tungsten hafnium tin telluride W2HfSnTe8 in C2/m, #12 by LDA (remark: doubtful: it includes the strain energy of another functional's geometry) -> formation energy from the elements -0.14 eV/atom
CdMnO2 in R-3m, +2.25% biaxial strain in the (0001) plane, other dimensions held by revPBE (remark: not the ground state) -> calculated bandgap energy 0.00 eV